Simulation summary

Ca4PNBr2 (P2/m, No. 10) / r2SCAN / formation enthalpy: -1.71 eV atom⁻¹
Ra2YAsO6 (Fm-3m) / PBEsol / formation enthalpy: -2.60 eV atom⁻¹
InZnCsBr5Cl (P1, No. 1) / r2SCAN / formation enthalpy: -1.41 eV atom⁻¹
PbSnCl4 (P-1, No. 2) / LDA (remark: doubtful: it includes the strain energy of another functional's geometry) / formation enthalpy: -1.21 eV atom⁻¹
WTiN2 (Pmm2, No. 25) / revTPSS (remark: doubtful: it includes the strain energy of another functional's geometry) / formation enthalpy: -1.09 eV atom⁻¹
AlY3Sc2N6 (Cmmm, No. 65) / HSE06 / formation enthalpy: -1.65 eV atom⁻¹
ZnSc4C2S (P-6m2) / vdW-DF-cx (remark: doubtful: it includes the strain energy of another functional's geometry) / formation enthalpy: -0.95 eV atom⁻¹
MoRe2S5Se (Cm, No. 8) / LDA (remark: doubtful: it includes the strain energy of another functional's geometry) / formation enthalpy: -0.66 eV atom⁻¹